TaWMo2N4 [P3m1], -1.5% strain along the [0001] axis, no transverse cell relaxation by DFT (PBEsol) -> DOS near EF (about ±0.2 eV) 0.341 states/eV per atom, total energy per atom referenced to zero strain 6.247 meV per atom, stress along the uniaxial loading direction (positive for tension) -12.36 GPa
Sr2H3I [P-3m1] by PET-OMat-S (machine-learned potential) -> cell volume per atom 20.1 Å³/atom
half-Heusler ScNiSb [F-43m] by DFT (r2SCAN) -> me* 0.80 mₑ
SnGe3Si12 [Cm], +1.6% biaxial strain in the (100) plane by HSE06@PBE (remark: doubtful: the step to a band edge, which was taken from another method's bands, may not hold here) -> calculated energy band gap 0.81 eV